Crystal; Symmetry; System; Functional; Computed Eg [eV]
V4W(0001) surface; R-3m; 13.0 Å thick film; optB86b-vdW; 0.00